Calculations on the gas-phase proton-transfer reaction RhCl3 + HBr → RhBrCl2 + HCl with ωB97X-D3(BJ) yield a H-Br distance (reacting bond in the second reactant) of 1.42 Å and a H-Br Mayer bond order (reacting bond in the second reactant) of 0.99.